## monoclinic BaIr₅B₃ in C2
DFT (r2SCAN) results
cell volume per atom: 15 Å³ per atom

## monoclinic BiSbF in C2/m
r2SCAN+rVV10 results
cell volume per atom: 24 Å³ per atom

## monoclinic Co₂GeO₅ in C2/m
r2SCAN+U results
cell volume per atom: 10 Å³ per atom

## orthorhombic V₄SiAs₄ in Pmmn
r2SCAN+rVV10 results
cell volume per atom: 15 Å³ per atom

## cubic Ni₂Si₃P in Pn3̄m
DFT (r2SCAN) results
cell volume per atom: 13 Å³ per atom

## trigonal Ta₂WC₃ in P3̄m1
DFT (r2SCAN) results
cell volume per atom: 11 Å³ per atom

## tetragonal Ni₄Pd₅Cu in P4/mmm
DFT (LDA) results
cell volume per atom: 12 Å³ per atom

## monoclinic Ni₃TiTe₅ in P2₁/m
r2SCAN+rVV10 results
cell volume per atom: 23 Å³ per atom

## monoclinic Fe₃TiO₆ in C2/m
r2SCAN+U results
cell volume per atom: 11 Å³ per atom

## rhombohedral SnS₃ in R3̄m
r2SCAN+rVV10 results
cell volume per atom: 24 Å³ per atom

## orthorhombic MgAuInSe₂ in Pccm
r2SCAN+rVV10 results
cell volume per atom: 25 Å³ per atom

## BiGa3O6 in C2/c
r2SCAN+rVV10 results
cell volume per atom: 12 Å³ per atom